DFT results

DFT-r2SCAN gives the (100) surface of Mo2AsP [Pmn21] (6.6 Å film) a density of states within about 0.2 eV of the Fermi energy of 0.722 states/eV per atom.

DFT-PBEsol gives a (100) slab of Li₂AgCd (slab thickness ca. 11 Å, Miller indices {110} in the underlying cubic lattice, Cu substitution at the outermost Ag positions) (remark: doubtful) a density of states within about 0.2 eV of the Fermi energy of 0.402 states/eV per atom.